According to HSE06, N on S's site beside N on S's site across the layer in free-standing monolayer 2H-MoS2 (remark: such values missed their lab check) has an E(0/+) - E<sub>VBM</sub> of -0.25 eV, an E<sub>CBM</sub> - E(0/+) of 2.47 eV and a (+1/0) charge transition level relative to the vacuum level of -6.62 eV. At the HSE06 level, W on In's site in InAlP2 (P-4m2) (remark: spin-orbit coupling matters here, and is left out; less sure for a partly filled d or f shell; a charge may not be stable) shows an E(+/2+) - E<sub>VBM</sub> of 0.10 eV and an E<sub>CBM</sub> - E(+/2+) of 2.17 eV. At the HSEsol level, the point defect La<sub>Al</sub> in corundum (Al<sub>2</sub>O<sub>3</sub>) (in its lowest form at each charge) (remark: not checked against measurements) shows an E(0/+) - E<sub>VBM</sub> of 0.76 eV, a pressure coefficient of the energy separation from the VBM up to the (+1/0) level of -3 meV/GPa and a ∂(E<sub>CBM</sub> − ε(+1/0))/∂P of 52 meV/GPa. According to HISS, Al on Si's site next to Pt on Si's site in diamond cubic Si (Fd-3m) (net spin 0 μB at charge +1 and 1 μB at charge 0) (remark: this method missed its lab check) has an E(0/+) - E<sub>VBM</sub> of 0.42 eV and an E<sub>CBM</sub> - E(0/+) of 1.00 eV.